DFT results

formula & symmetry & case & theory & remark & result & observed \\
\hline
MoWS₂Te₂ & P3m1 & neutral vacant Te site (Va_Te) (next to 3 Mo), simulation box of 24 atoms & DFT (PBE) & doubtful & net spin moment of the cell 0.123 μB; largest spin moment on one atom 0.048 μB & - \\
SiGe5N8 & I-4 & - & DFT (PBE) & - & static permittivity 11.6 & - \\
In₆Ga₂PAs₇ & Pm & - & DFT (r2SCAN) & - & lattice constant a 5.956 Å; lattice constant b 4.223 Å; lattice constant c 16.94 Å & - \\
LaSi₂NbO₈ & I4̄m2 & - & DFT (PBEsol) & - & elastic constant C33 434.2 GPa; elastic constant C44 54.87 GPa; Poisson's ratio (Hill average) 0.337; longitudinal speed of sound in a polycrystal 7.518 km/s; transverse speed of sound in a polycrystal 3.725 km/s; elastic Debye temperature 547.0 K & - \\
PbBi(010) slab & P2₁/m & slab thickness = 17.9 Å & DFT (PBEsol) & - & surface energy 0.41 J/m2 & - \\
ordered Ga₀.₇₅Al₀.₂₅Sb(112̄0) slab & P3m1 & slab thickness = 6.5 Å & DFT (PBEsol) & - & surface energy 0.53 J/m2 & - \\
ZnO(101̄0) slab & - & slab thickness = 8.4 Å & HSE06@PBE & - & theoretical smallest direct gap 2.710 eV & bulk ZnO (wurtzite, P63mc): band gap 3.37 eV \\
WTa(100) slab & Cmmm & slab thickness = 12.8 Å & DFT (PBEsol) & - & mean distance to the nearest neighbour 2.704 Å; distance between the film's outermost nuclei 11.10 Å; shortest distance between two atoms 2.624 Å & - \\